Simulation summary

Ti-Ni compound Ti₃Ni in No. 123
functional: DFT (r2SCAN)
remark: doubtful
λ: 0.660